Relaxed structures from a DFT study of a Si vacancy near the interface of HfO2/SiO2 on Si(001)

They can include metastable forms and reference structures, such as a clean host or a free molecule. Learned potentials proposed many of the starting structures, and made any amorphous part.

A periodic cell (H8Hf66O260Si243, charge +1, net moment 1 μB), relaxed in HSE06:
577
Lattice="10.8885 10.8885 0 -10.8885 10.8885 0 1.0762 -0.3654 37.9438" pbc="T T T"
O -2.59 8.106 0.227
O -8.055 13.605 0.175
O 2.831 13.602 0.173
O -2.591 18.991 0.227
Si -1.444 9.255 0.266
Si -6.875 14.725 0.293
Si 4.01 14.723 0.296
Si -1.444 20.139 0.268
Si 1.574 1.717 0.422
Si 1.983 7.041 0.372
Si -6.807 9.378 0.433
Si 4.08 9.382 0.436
Si 1.571 12.604 0.422
Si 1.983 17.923 0.373
Si -3.707 6.963 0.498
Si -3.708 17.848 0.497
Si -1.741 3.561 0.631
Si -3.402 12.671 0.578
Si 7.477 12.669 0.589
Si -1.734 14.45 0.622
Si 0.22 8.133 1.551
Si -8.086 10.93 1.627
Si 2.798 10.931 1.63
Si 0.22 19.015 1.552
Si 3.002 5.448 1.718
Si 5.61 8.178 1.747
Si -2.429 10.891 1.718
Si 8.457 10.886 1.721
Si -5.238 13.652 1.664
Si 5.639 13.651 1.679
Si 2.999 16.332 1.723
Si -2.609 5.376 1.81
Si -5.278 8.179 1.75
Si -2.606 16.259 1.805
Si 0.075 2.746 1.857
Si 0.075 13.635 1.859
Si -1.132 6.788 3.001
Si -9.387 9.517 2.998
Si 1.496 9.524 3.003
Si -3.881 9.56 3.048
Si -6.642 12.253 2.98
Si 4.227 12.253 2.997
Si -1.13 17.663 3.001
Si 1.532 4.147 3.064
Si -6.575 6.787 3.126
Si 4.314 6.79 3.125
Si 7.005 9.553 3.051
Si 1.528 15.031 3.072
Si -1.132 1.278 3.194
Si -3.995 4.099 3.166
Si -1.133 12.169 3.196
Si -3.991 14.981 3.16
Si -2.57 2.694 4.434
Si 0.184 5.477 4.435
Si -8.007 8.172 4.384
Si -2.516 8.158 4.379
Si 2.885 8.183 4.382
Si -5.288 10.9 4.384
Si 5.6 10.901 4.384
Si -7.991 13.614 4.371
Si -2.57 13.582 4.439
Si 2.873 13.609 4.399
Si 0.178 16.354 4.446
Si -2.515 19.031 4.374
Si -5.282 5.455 4.542
Si 5.613 5.454 4.533
Si -10.663 10.816 4.492
Si 0.222 10.824 4.503
Si -1.188 4.086 5.764
Si 4.221 4.067 5.792
Si -3.867 6.828 5.806
Si 1.533 6.844 5.768
Si 7.024 6.811 5.811
Si -6.632 9.524 5.755
Si -1.19 9.496 5.805
Si 4.245 9.54 5.761
Si -9.31 12.241 5.778
Si -3.937 12.236 5.778
Si 6.95 12.239 5.775
Si 1.535 12.251 5.824
Si 4.215 14.948 5.801
Si -1.194 14.96 5.784
Si 1.537 17.712 5.775
Si -1.184 20.365 5.79
Si 0.175 2.705 7.112
Si 2.881 5.466 7.115
Si -5.268 8.177 7.145
Si 5.64 8.194 7.127
Si -7.972 10.881 7.149
Si -2.571 10.879 7.133
Si 8.333 10.871 7.1
Si -5.287 13.602 7.129
Si 5.609 13.605 7.135
Si 2.864 16.326 7.127
Si -2.527 5.439 7.159
Si 0.177 8.155 7.161
Si 2.919 10.906 7.166
Si 0.114 13.591 7.193
Si -2.53 16.311 7.179
Si 0.17 19.021 7.156
Si 1.507 4.131 8.453
Si -1.179 6.807 8.523
Si 4.228 6.839 8.465
Si -3.897 9.535 8.512
Si 1.519 9.545 8.493
Si 7.002 9.542 8.5
Si -6.588 12.23 8.502
Si 9.685 12.233 8.461
Si 4.289 12.263 8.527
Si -3.932 14.932 8.509
Si 1.512 14.976 8.493
Si 6.975 14.954 8.489
Si -1.176 17.674 8.539
Si 4.259 17.655 8.471
Si 1.539 20.387 8.483
Si -1.321 12.252 8.579
Si 2.897 2.733 9.775
Si 5.667 5.498 9.819
Si 11.027 10.845 9.801
Si 0.113 10.875 9.839
Si 8.331 13.585 9.842
Si 2.922 13.664 9.838
Si 2.889 18.994 9.825
Si 0.176 5.443 9.873
Si -2.552 8.167 9.879
Si 2.918 8.212 9.854
Si 8.348 8.175 9.871
Si -5.256 10.871 9.896
Si 5.684 10.917 9.87
Si 0.142 16.276 9.887
Si 5.623 16.313 9.85
Si -2.774 13.555 10.041
Si 1.535 1.345 11.045
Si 4.048 4.361 11.001
Si -6.583 9.433 11.141
Si 1.523 12.266 11.07
Si -1.218 4.075 11.179
Si -3.916 6.787 11.206
Si 6.974 6.839 11.235
Si 1.531 6.857 11.182
Si 4.334 9.553 11.194
Si -1.286 14.937 11.218
Si 1.536 17.648 11.204
Si 9.694 9.527 11.258
Si -1.24 9.553 11.261
Si 7.03 12.241 11.293
Si 4.297 14.979 11.267
Si -4.223 12.183 11.576
Si -7.89 10.947 12.315
Si 0.186 2.658 12.396
Si 2.938 10.982 12.397
Si 0.135 13.532 12.435
Si 0.204 19.031 12.549
Si -2.561 5.442 12.563
Si 2.926 5.585 12.633
Si -5.211 8.152 12.613
Si 0.177 8.193 12.587
Si 5.676 8.22 12.627
Si -2.591 16.344 12.587
Si 2.951 16.392 12.601
Si -2.62 10.838 12.736
Si 8.364 10.864 12.707
Si 5.667 13.609 12.65
Si -6.286 12.218 13.515
Si 1.559 4.028 13.67
Si -9.189 9.561 13.663
Si 1.647 9.61 13.74
Si 1.507 14.925 13.691
Si -1.028 1.332 13.925
Si -1.153 6.779 13.916
Si -1.133 12.198 13.928
Si 4.256 12.208 13.918
Si -1.182 17.704 13.931
Si -6.624 6.904 14.038
Si 4.263 6.965 14.045
Si 7.018 14.982 14.018
Si 7.011 9.51 14.149
Si -3.875 15.049 14.085
Si -3.862 9.412 14.156
Si 2.87 2.536 14.875
Si 0.715 0.199 15.075
Si 0.077 5.158 15.051
Si -5.762 10.456 15.071
Si 2.597 13.411 15.059
Si 0.039 16.069 15.057
Si -2.137 2.95 15.173
Si -7.567 8.802 15.16
Si 3.27 8.802 15.212
Si 5.091 10.422 15.221
Si 0.54 11.071 15.167
Si -2.158 13.85 15.202
Si -5.03 5.735 15.309
Si 5.843 5.809 15.336
O -8.961 12.165 15.297
Si -2.631 7.787 15.472
Si 8.236 7.875 15.464
O -1.023 4.072 15.644
O 1.539 12.286 15.587
O -1.034 14.961 15.665
O -3.808 6.71 15.771
O 7.026 6.836 15.782
H 0.869 5.798 16.121
H 0.835 16.706 16.127
O 3.155 3.266 16.302
H -5.55 11.031 16.43
O 3.031 14.226 16.39
O -2.69 13.071 16.528
O 8.196 13.061 16.493
O 0.474 21.278 16.538
O -8.32 8.715 16.641
O 0.316 10.247 16.564
H 5.363 10.848 16.622
O 5.095 5.455 16.73
O 2.504 8.674 16.679
O 5.112 16.27 16.707
O -1.95 8.058 16.942
O -1.96 19.019 16.933
Si 1.296 9.372 17.538
Si 1.366 20.302 17.504
Si 2.626 3.336 17.846
O -4.387 14.481 17.831
Si 2.59 14.279 17.947
O 6.508 14.44 17.859
O 1.106 3.953 17.973
O -0.791 5.902 17.97
Si -3.015 13.64 18.009
Si 7.888 13.603 17.989
O -0.812 16.848 17.974
Si 5.317 4.653 18.108
O 1.082 14.902 18.079
Si 5.333 15.519 18.114
O 0.373 19.188 18.119
Si -1.063 7.484 18.188
O 0.363 8.242 18.209
Si -1.058 18.438 18.167
O -1.628 3.468 18.447
O -8.217 12.743 18.457
O 2.661 12.791 18.541
O -1.657 14.414 18.475
O 3.836 4.159 18.566
Si -0.334 4.469 18.602
O 3.849 15.075 18.617
Si -0.373 15.425 18.642
O -8.866 10.239 18.724
O 1.971 10.271 18.694
O 7.475 12.407 18.964
O -3.447 12.457 18.992
O -4.927 5.556 19.28
O 5.922 5.559 19.299
Si -8.784 11.661 19.502
Si 2.07 11.665 19.52
O -1.843 7.728 19.612
O -1.81 18.685 19.605
O 0.602 1.281 19.872
O 0.571 12.175 19.889
O -4.217 10.108 19.97
O 6.688 10.09 19.966
O -0.117 4.689 20.175
Si 7.561 11.445 20.248
O -0.17 15.661 20.211
Si -3.355 11.468 20.255
O -1.758 11.179 20.417
O 9.16 11.167 20.421
Si -4.486 5.197 20.8
O -7.905 11.545 20.841
Si -4.509 16.088 20.814
O 2.944 11.505 20.859
Si -0.466 1.049 21.04
Si -0.499 11.942 21.05
O -3.04 4.55 21.07
O -3.066 15.439 21.08
Si -1.667 7.995 21.207
Si -1.673 18.9 21.213
Hf -4.875 8.82 21.296
Hf 6.003 8.822 21.296
O -5.609 15.063 21.449
O 5.296 15.068 21.441
O -4.495 6.674 21.488
O 6.377 6.68 21.495
O -0.509 8.963 21.58
O 7.105 12.099 21.64
O -0.521 19.858 21.625
O 3.262 5.789 21.668
O -3.799 12.116 21.653
O 3.266 16.672 21.666
Hf -1.139 4.483 21.797
Hf -1.172 15.375 21.825
O -0.835 2.429 21.881
O -6.719 8.251 21.861
O 4.158 8.258 21.872
O -0.853 13.327 21.888
O -3.013 8.567 22.018
O 7.862 8.577 22.02
O -1.57 17.483 22.05
O -1.543 6.585 22.055
O 1.565 7.727 22.148
O 1.576 18.622 22.143
O 2.851 3.181 22.18
Si 3.889 4.399 22.204
O 2.867 14.063 22.171
Si 3.903 15.283 22.197
O 0.191 0.303 22.32
O 0.138 11.185 22.332
Si 3.026 7.217 22.369
Si 3.035 18.104 22.363
O -5.45 10.275 22.581
O 5.419 10.285 22.573
Hf -7.74 11.959 22.771
Hf 3.148 11.953 22.776
O 0.401 4.823 23.138
Hf 0.703 9.258 23.119
O 0.395 15.717 23.145
Hf 0.72 20.148 23.128
Hf -3.296 6.648 23.311
O -8.27 9.99 23.266
O 2.596 9.987 23.274
Hf -3.304 17.55 23.319
Hf -4.301 11.759 23.538
Hf 6.592 11.756 23.528
O -5.992 12.847 23.577
O 4.905 12.849 23.572
O 1.598 1.843 23.726
O 1.587 12.733 23.707
O -4.406 5.032 23.825
O 3.85 15.516 23.849
O -4.411 15.928 23.827
Hf -0.439 1.567 23.939
O 3.844 4.632 23.855
O -2.021 4.882 23.93
Hf -0.448 12.456 23.948
O -2.028 15.78 23.936
O 3.357 7.242 24.041
O -4.993 7.63 24.032
O 5.888 7.637 24.037
O -2.476 12.9 24.008
O 8.419 12.893 24
O 3.365 18.129 24.036
Hf -6.431 9.218 24.127
Hf 4.447 9.222 24.125
Hf 1.851 3.853 24.181
Hf 1.851 14.743 24.172
Hf -0.459 6.053 24.721
O 0.577 7.852 24.652
O -0.242 10.637 24.732
O 10.652 10.637 24.726
Hf -0.456 16.944 24.728
O 0.585 18.739 24.655
O -2.156 7.456 24.773
O -2.154 18.349 24.778
O -4.663 10.176 24.903
O 6.225 10.177 24.892
Hf 5.049 5.948 24.992
Hf -3.385 14.524 25.017
Hf 7.513 14.518 25.012
Hf 5.054 16.832 24.988
O -7.17 11.242 25.073
O 3.717 11.244 25.06
O 0.12 3.085 25.256
O 0.124 13.976 25.255
O 1.379 5.508 25.451
O -4.309 12.591 25.532
O 6.586 12.587 25.526
O 1.383 16.395 25.451
Hf -6.347 13.099 25.715
Hf 4.547 13.102 25.706
O 2.719 3.03 25.896
O 2.72 13.914 25.885
O -5.299 14.922 25.93
O 5.595 14.919 25.928
Hf 2.158 7.34 26.008
O -7.173 8.795 26.024
O 3.712 8.798 26.022
Hf 2.165 18.225 26.009
O -4.187 6.292 26.33
O 6.701 6.293 26.331
O 3.757 6.051 26.508
O -2.273 9.784 26.518
O 8.618 9.786 26.516
O 3.762 16.935 26.505
O -1.098 6.015 26.598
O -1.098 16.904 26.602
Hf -2.581 7.597 26.777
Hf 8.307 7.6 26.781
Hf -0.355 10.45 26.786
Hf 10.536 10.45 26.784
Hf -4.054 10.661 26.763
Hf 6.836 10.663 26.754
O 1.464 0.793 26.859
O -2.898 3.772 26.91
O 1.284 9.141 26.87
Hf -7.862 10.489 26.913
Hf 3.025 10.493 26.91
O 1.463 11.683 26.857
O -2.9 14.664 26.913
O 1.287 20.028 26.87
O -0.954 1.476 27.046
O -0.955 12.366 27.043
Hf 0.938 2.729 27.16
Hf 0.939 13.62 27.156
O 4.696 11.807 27.344
O -6.192 11.808 27.353
O -4.375 8.842 27.568
O 6.514 8.845 27.565
Hf -4.375 4.935 27.894
Hf -4.377 15.827 27.898
O -0.909 7.947 28.017
O -0.909 18.836 28.02
O 1.94 6.917 28.063
O 1.946 17.806 28.063
O -0.501 3.931 28.204
O -3.624 12.046 28.188
O 7.262 12.045 28.183
O -0.499 14.821 28.203
O 2.241 3.801 28.322
O 2.245 14.687 28.317
Hf -2.013 13.406 28.382
Hf 8.874 13.403 28.382
Hf 3.378 5.485 28.491
O -2.858 6.189 28.542
O -5.978 14.586 28.466
O 4.911 14.585 28.464
Hf 3.382 16.372 28.49
O -2.86 17.08 28.545
Hf -0.927 5.876 28.742
Hf -0.928 16.764 28.745
O -5.669 6.414 28.846
O 5.217 6.416 28.846
O -8.112 9.731 28.876
O 2.775 9.734 28.871
O -0.265 10.344 28.866
O 10.627 10.343 28.864
Hf 0.834 8.528 28.974
Hf 0.836 19.415 28.974
Hf -5.293 12.787 29.204
Hf 5.595 12.785 29.202
O 0.92 1.884 29.362
Hf -5.119 8.35 29.394
Hf 5.769 8.354 29.392
O 0.919 12.773 29.361
O -3.592 14.37 29.412
O 7.297 14.368 29.411
O -5.484 10.502 29.652
O 5.402 10.504 29.65
O -7.159 12.414 29.903
O 3.728 12.414 29.899
O 0.176 6.954 30.112
O 0.179 17.84 30.112
Hf 2.353 2.987 30.204
Hf 2.353 13.875 30.202
O -1.623 12.773 30.27
O 9.265 12.77 30.27
O 2.893 5.123 30.376
O -3.513 8.225 30.382
O 7.375 8.232 30.382
O 2.893 16.01 30.373
Hf -7.279 10.384 30.526
Hf 3.606 10.384 30.524
Hf 0.002 11.388 30.581
Hf 10.89 11.387 30.581
O -1.348 4.655 30.768
O -1.347 15.545 30.767
O -6.47 8.501 30.904
O 4.416 8.502 30.901
O 0.906 9.373 30.882
O 0.901 20.26 30.882
O 5.854 13.391 31.25
O -5.034 13.392 31.25
Hf -2.962 14.141 31.401
Hf 7.926 14.141 31.4
O 1.94 0.86 31.606
O 1.941 11.75 31.605
O 1.066 3.701 31.67
O 1.066 14.589 31.668
Si -3.174 8.419 31.946
Si 7.714 8.421 31.946
Si -0.304 4.506 31.98
Si -0.303 15.395 31.978
O 3.512 3.404 32.062
O -3.817 4.929 32.099
Hf 0.272 7.877 32.137
O 3.513 14.292 32.06
O -3.817 15.818 32.097
Hf 0.272 18.765 32.138
O -1.715 7.858 32.2
O -1.716 18.746 32.198
O 2.401 7.229 32.261
O -3.421 9.963 32.328
O 7.468 9.964 32.334
O -1.008 10.994 32.277
O 9.881 10.995 32.279
O 2.401 18.117 32.261
Hf 2.519 5.203 32.457
Si -6.063 13.496 32.515
Si 4.826 13.496 32.515
Hf 2.52 16.09 32.456
O 0.356 5.827 32.617
O -3.067 12.609 32.639
O 7.822 12.61 32.641
O 0.356 16.714 32.617
O -7.681 9.852 32.704
O 3.209 9.853 32.702
O -4.375 7.599 32.767
O 6.512 7.6 32.765
Si -2.474 11.147 32.928
Si 8.416 11.149 32.932
O -6.647 12.02 32.885
O 4.242 12.021 32.886
O 4.732 5.967 32.951
Hf -6.831 7.969 32.964
Hf 4.058 7.969 32.962
Si -8.154 11.373 32.995
Si 2.735 11.374 32.994
O 4.733 16.856 32.952
O -1.102 3.602 33.099
Si -4.509 5.951 33.102
Si 6.38 5.952 33.1
O -1.103 14.49 33.096
O 0.289 8.716 33.939
O -5.469 14.199 33.861
O 5.418 14.2 33.862
O 0.289 19.602 33.94
O 1.911 0.789 34.314
O 1.912 11.676 34.313
O 2.439 5.22 34.42
O 2.439 16.106 34.419
O -3.707 5.846 34.52
O -3.707 16.735 34.518
O -2.622 10.964 34.552
O 8.269 10.967 34.557
Si -0.902 3.441 34.754
O 3.419 7.633 34.822
Si -0.903 14.328 34.751
O 3.418 18.52 34.824
O 0.618 2.886 35.113
O 0.618 13.773 35.11
O -1.265 4.908 35.314
O -1.634 7.458 35.264
O -2.093 13.394 35.276
O 8.796 13.397 35.281
O -1.267 15.795 35.312
O -1.634 18.344 35.265
O 3.48 2.52 35.354
Si 2.444 6.47 35.437
Si -0.141 8.135 35.368
O 3.479 13.408 35.355
Si -5.786 13.672 35.383
Si 5.101 13.672 35.384
Si 2.444 17.355 35.438
Si -0.141 19.021 35.369
Si 1.948 1.946 35.456
Si -2.413 6.058 35.487
O -4.689 12.459 35.523
O 6.199 12.459 35.522
Si 1.947 12.834 35.456
Si -2.414 16.945 35.486
Si -3.078 12.133 35.563
Si 7.81 12.136 35.568
O 0.939 6.994 35.737
O 0.939 17.88 35.738
O -0.102 9.208 36.622
O -5.469 14.666 36.64
O 5.419 14.664 36.644
O -0.101 20.093 36.624
O 1.857 1.243 36.915
O 2.86 5.9 36.906
O 1.854 12.131 36.915
O 2.861 16.784 36.906
O -3.044 5.996 36.984
O -3.045 16.882 36.983
O -2.754 11.675 37.071
O 8.128 11.681 37.077
H -0.189 3.619 37.244
H -5.085 9.585 37.167
H 5.802 9.595 37.172
H -0.175 14.512 37.24
O -6.819 7.884 37.917
O 4.068 7.891 37.913
